baddeleyite-type hafnium oxide, complex formed by hydrogen in an interstitial position and hydrogen in an interstitial position, spin-polarized, total moment 0 μB at charge state 0 and 1 μB at charge state -1 | DD-r2SCAN (remark: one charge is never the lowest (negative U); one vibration describes it poorly; from an extrapolated curve; such values missed their lab check) | dimensionless Huang–Rhys coupling constant S for the defect relaxing in charge state -1 from its charge 0 geometry 15
the reaction Mo(acac)3(g) + 3/2 H2(g) → Mo(s) + 3 CH3CCC(CH3)O(g) + 3 H2O(g), acac: acetylacetonate | RPBE//rev-vdW-DF2 (remark: this method missed its lab check, putting depositions too far uphill) | reaction energy from total electronic energies 5.34 eV | thermodynamic driving force as ΔG of reaction at 200 °C, each gas at 1 bar 1.72 eV | thermodynamic driving force as ΔG of reaction at 300 °C, each gas at 1 bar 0.97 eV | thermodynamic driving force as ΔG of reaction at 400 °C, each gas at 1 bar 0.23 eV
gaseous Ru(CO)(PH3), name: carbonyl(phosphine)ruthenium | ωB97M-V//ωB97X-D3(BJ) (remark: not checked against measurements; unsure, as CCSD(T) disagrees; a ground state's spin is unsure) | EA (vertical) 0.72 eV | adiabatic EA 0.81 eV
niobium trialuminide (space group I4/mmm), niobium vacancy, D0₂₂ phase | PBEsol + defect scattering theory (remark: not checked against measurements; only the initial slope, as a whole at.% may add far less) | Tr(Δρ0)/(3c) (c → 0) 94.8 μΩ cm per at.%
gaseous BiCl2(OEt) | PBE0-D3(BJ) | central-atom-to-ligand Bi-Cl distance 2.439 Å | central-atom-to-ligand Bi-O distance 2.026 Å | q_IAO of the central Bi 1.26 e | Q_Bader of the central Bi 1.65 e
Si0.5Ge0.5(100)-(2×1) with one Cl per dimer atom, etch step (*Si)SiCl3 + H(g) → *Si• + SiHCl3(g) (H• breaking the last Si-Si back bond; once the site has reacted with 2 Cl2), 1.22 nm² slab cell | r2SCAN+rVV10 (remark: includes the strain of a crowded layer; one random arrangement of the alloy; other bonds change too) | ZPVE correction to ΔE_rxn (separated products relative to separated reactants) 0.21 eV
reduced-density amorphous InGaZnO4 (ρ = 5.24 g cm⁻³), In atom (with a share of the trapped electrons; neighbours O at 2.08, 2.15 and 2.33 Å; nearest metal Zn at 2.64 Å; 1.46 Å from the defect) at an O vacancy holding one H (charge -1; as H on metal; the missing O was bonded to 1 In, 1 Ga and 1 Zn; nearest metals In at 1.5 Å, Ga at 1.7 Å, Zn at 1.9 Å, Zn at 3.4 Å and Zn at 3.4 Å) | HSE06 on r2SCAN geometries (remark: such values missed their lab check, which had only other elements; a learned potential made the glass; metals trap two of the electrons, and in HSE06 such forms are almost never as stable as charge +1; the sign means little, as η is near 1) | indium-115 quadrupolar coupling C_Q -395 MHz | electric-field-gradient (EFG) asymmetry η 0.99
carbon (space group Fd-3m), (111)[11-2] shear superimposed on a constant hydrostatic tensile stress of 2 GPa, other stress components relaxed, stress and strain relative to the hydrostatic state | DFT (PBEsol) | shear component of the Cauchy stress at an imposed shear strain of 1.4% 6.83 GPa | shear component of the Cauchy stress at an imposed shear strain of 3.5% 16.7 GPa | shear component of the Cauchy stress at an imposed shear strain of 7% 32.2 GPa | shear component of the Cauchy stress at an imposed shear strain of 10.5% 46.4 GPa | shear component of the Cauchy stress at an imposed shear strain of 14% 58.9 GPa | shear component of the Cauchy stress at an imposed shear strain of 17.5% 69.8 GPa
hafnium silicate (space group I4_1/amd), antisite silicon on the hafnium sublattice, charge +2, spin 1, about C1 symmetry, nucleus: Hf with 8 O at 2.05 to 2.56 Å, 4.07 Å from the atom with the most spin | HSE06 hybrid DFT (remark: a lower, rearranged state exists) | net unpaired spin inside the atomic Voronoi polyhedron -0.011 electrons | integrated p spin density inside the atomic PAW sphere -0.001 electrons | Nd↑ − Nd↓ in the atom's PAW sphere -0.010 electrons
gas-phase dissociative ionization e⁻ + Zn(OEt)2 → Zn(OEt) + OEt⁺ (rearranged) + 2 e⁻ | PBE0-D3(BJ)//ωB97X-D3(BJ) (remark: not checked against measurements) | thermochemical reaction threshold ΔE(0 K) 9.74 eV
AlClI2 adsorbate on γ-phase TiAl(110) with Al termination | r2SCAN+rVV10//rev-vdW-DF2 (remark: the same calculation in rev-vdW-DF2 missed its lab check; the slab's lower magnetic state isn't used) | binding energy to the surface (negative if bound) -2.35 eV | energy of formation from Al(s), HCl(g), HI(g) and H2(g) -5.27 eV
indium phosphide (space group F-43m), antimony on an indium site at an antiphase domain boundary lying on (110), translated along the interface relative to the ideal geometry, total charge 0 | PBEsol on r2SCAN geometries (remark: not checked against measurements; the reference site may not be converged) | E_seg at the site nearest the fault plane, negative for binding -0.410 eV
amorphous Al2O3 surface with an OH density of 7.2 nm⁻², reaction Mo(CO)6 → Mo(CO)5* + CO at a full inhibitor layer of benzotriazole (bound by benzotriazole + OH* → C6H4N3* + H2O; 3.6 per nm²), less one molecule per cell,, 1.11 nm² slab cell, gas phase at 10 Pa | transition-state theory on HSE06-D3(BJ)//r2SCAN+rVV10 (remark: not checked against measurements; one patch of a glass that a learned potential made; the slab has a lower form; with estimated vibrations) | log10 of the net rate per site in s⁻¹ at 150 °C, ignoring competing reactions -10.1 | log10 of the net rate per site in s⁻¹ at 250 °C, ignoring competing reactions -8.3 | log10 of the net rate per site in s⁻¹ at 350 °C, ignoring competing reactions -7.1
WO3(001) (monoclinic, clean surface), ordered monolayer of the sulfonic acid C12H26O3S (R-SO3H → RSO3* + H*, R = dodecyl, H* on a surface anion), 3.69 molecules/nm², 2 per cell | rev-vdW-DF2 (remark: this kind of calculation missed its lab check; such changes were mostly too negative; protons moved, so the layer isn't quite the equation's product) | work function change upon coating (vacuum level shift, no band bending) -0.71 eV
Σ5 (001) twist grain boundary in rock-salt TiC | r2SCAN meta-GGA | largest interstitial void radius, measured to the nearest nucleus 1.86 Å
Mg + Hf system (two neutral atoms in free space), spin treatment: unrestricted, state: lowest found | scalar-relativistic Hartree-Fock (remark: unlike r2SCAN's) | number of spin-up minus spin-down electrons with the atoms 0.9 Å apart 4 | number of spin-up minus spin-down electrons with the atoms 1.5 Å apart 4 | number of spin-up minus spin-down electrons with the atoms 1.6 Å apart 2 | number of spin-up minus spin-down electrons with the atoms 1.8 Å apart 2 | number of spin-up minus spin-down electrons with the atoms 2 Å apart 2 | number of spin-up minus spin-down electrons with the atoms 2.2 Å apart 2
IrAl (space group Pm-3m), nitrogen in an interstitial position, p(NH3) = p(H2) = 1 bar, assuming no compound formation | r2SCAN meta-GGA (remark: not checked against measurements; the real crystal is probably full of vacancies, unlike this ideal one) | log10 of the nitrogen solubility (atoms per host atom) at 100 °C -52.4 | log10 of the nitrogen solubility (atoms per host atom) at 400 °C -28.1 | log10 of the nitrogen solubility (atoms per host atom) at 800 °C -16.7
dissociation of adsorbed BN into adsorbed B and N on Al-terminated Al3Ta(110) | RPBE//rev-vdW-DF2 | intrinsic activation energy of the surface step, from the adsorbed reactant 2.00 eV
an O vacancy near the interface of amorphous Al2O3 on amorphous In3GaZn2O8, 0.4 Å into the amorphous In3GaZn2O8 from interface 1, total charge +1, reaction: H in the O vacancy → the vacancy + H on a nearby anion | HISS + transition-state theory with a kT/h prefactor (remark: one path at one site in one model; not checked against measurements) | log10(kf/s⁻¹) with zero-point energy correction at 125 °C -10.3 | log10(kf/s⁻¹) with zero-point energy correction at 400 °C -0.6 | log10 of the ZPE-corrected reverse rate constant in s⁻¹ at 125 °C -7.4 | log10 of the ZPE-corrected reverse rate constant in s⁻¹ at 400 °C 1.1
Ti-doped t-Hf0.5Zr0.5O2 (P42/nmc, 37.5% Ti on cation sites), zero pressure, one Ti12Hf10Zr10O64 SQS | r2SCAN+rVV10 (remark: the tetragonal cell is distorted, and is tetragonal only on average) | ECN of Ti 5.1 | average bond distance of Ti to its bonded neighbors 1.935 Å | ECN of Hf 6.3 | average bond distance of Hf to its bonded neighbors 2.111 Å | ECN of Zr 6.5 | average bond distance of Zr to its bonded neighbors 2.133 Å
zircon-type ZrSiO4, scandium substituting for zirconium | HSE06 hybrid DFT | nearest-neighbour Sc–O distance, charge state +1 2.03 Å | magnitude of the Sc displacement from its lattice site for defect charge +1 0.25 Å | nearest-neighbour Sc–O distance, charge state -1 2.15 Å | magnitude of the Sc displacement from its lattice site for defect charge -1 0.00 Å
RhF6* + Al* → RhF5* + AlF* step on the (111) surface of Rh | r2SCAN+rVV10//rev-vdW-DF2 (remark: this method puts whole depositions too far uphill; the energy of spin polarization is rev-vdW-DF2's; the slab's lower magnetic state isn't used) | ΔE_rxn (species adsorbed separately) -3.71 eV
the reactant complex of the gas-phase abstraction Nb((CH3)3CN)(N(CH3)2)3 + H → Nb(CH3C(CH2)(CH3)N)(N(CH3)2)3 + H2, doublet | r2SCAN-D4//ωB97X-D3(BJ) (remark: not checked against measurements) | ΔH(298 K) relative to separated reactants -55.9 kJ mol⁻¹
Co2Al9 (space group P2_1/c), relaxed using the r2SCAN functional, a the shortest axis and c the longest | DFT (PBEsol) | vF (Fermi-surface average) 5.15 ×10⁵ m/s
CaRh2Ge2 (space group I4/mmm), r²SCAN geometry | HSE06 hybrid DFT | resistivity–mean free path product for transport along a, constant-λ approximation 22.4 ×10⁻¹⁶ Ω m² | resistivity–mean free path product for transport along c, constant-λ approximation 13.9 ×10⁻¹⁶ Ω m² | resistivity times electron mean free path (same λ for all states, from the directional mean of the conductivity) 18.6 ×10⁻¹⁶ Ω m²
gas-phase reaction Ru(C2H5)Cp(CO) + Si(OH)3(Si(OH)3) → Ru(Si(OH)3)2(C2H5)Cp(CO), second reactant: a molecular model of an oxygen vacancy, which is an Si-Si bond; surface modeled: silica | ωB97X-D3(BJ) | silicon–silicon distance for the ruptured bond in the reaction product 2.97 Å | Si–Si Mayer bond order in the product (cleaved bond) 0.13 | Ru-Si distance (shorter new bond in the product) 2.35 Å | Ru-Si Mayer bond order (shorter new bond in the product) 0.79 | Ru-Si distance (longer new bond in the product) 2.38 Å | Ru-Si Mayer bond order (longer new bond in the product) 0.81
amorphous Ta2O5 surface with an OH density of 4.7 nm⁻², reaction O-H* + HfCl4 → O-HfCl3* + HCl, 1.27 nm² slab cell, gas phase at 10 Pa | transition-state theory on HSE06-D3(BJ)//r2SCAN+rVV10 (remark: not checked against measurements; one patch of a glass that a learned potential made; other bonds change too; the slab has a lower form; with estimated vibrations) | Arrhenius activation energy of the gaseous product's desorption step, 250 °C 0.41 eV | log10 k_des (k_des in s⁻¹) for the gaseous product at 250 °C 11.5
wurtzite-structure Al0.75Sc0.25N with 8.33% of its cation sites occupied by Y, stress-free, Al32Sc12Y4N48 SQS supercell, one configuration, monodomain | r2SCAN+rVV10 (remark: this method missed its lab check) | piezoelectric modulus d33 18.8 pm/V | piezoelectric modulus d31 -7.1 pm/V | piezoelectric modulus d15 -3.2 pm/V | d33,f piezo coefficient of a clamped thin film (c-axis direction) 10.62 pm/V
IrCl3 + SiH4 → Ir(SiH3)Cl2 + HCl (silylation, gas phase) | PBE0-D3(BJ)//ωB97X-D3(BJ) (remark: not checked against measurements; strong spin-orbit coupling is left out) | enthalpy of the transition state at 298 K relative to the separated reactants for step 2 of 2 on the triplet pathway -61.4 kJ mol⁻¹
SiCl4 adsorbed on GaAs(100)-(2×2), ending in As dimers with one H each, coverage 0.78 per nm², intact | r2SCAN+rVV10 | total Bader charge summed over the adsorbate atoms, net of nuclear charge -0.03 e | E_vac(after adsorption) − E_vac(before adsorption) -0.11 eV
gas-phase electron-impact dissociative ionization TiHF2 + e⁻ → H⁺ + TiF2 + 2e⁻ | B2GP-PLYP-D3(BJ)//ωB97X-D3(BJ) (remark: not checked against measurements) | thermochemical reaction threshold ΔE(0 K) 16.26 eV
amorphous SiO2 with 4.1 OH per nm², reaction O-[C3H9Si]* + Ru(EtCp)2 → O-Ru(EtCp)* + [C3H9Si]EtCp (Ru(EtCp)2 = bis(ethylcyclopentadienyl)ruthenium) at a full inhibitor layer of (dimethylamino)trimethylsilane (bound by SiMe3(NMe2) + H* → SiC3H9* + C2H7N; 2.8 per nm²), 1.45 nm² cell, gas at 10 Pa | transition-state theory on r2SCAN+rVV10 (remark: not checked against measurements; from a constrained structure, not a true saddle; one patch of a glass that a learned potential made; the final products' energy is unknown; the slab has a lower form; with estimated vibrations) | log10 of the net rate per site in s⁻¹ at 150 °C, ignoring competing reactions -54.6 | log10 of the net rate per site in s⁻¹ at 250 °C, ignoring competing reactions -44.8 | log10 of the net rate per site in s⁻¹ at 350 °C, ignoring competing reactions -38.1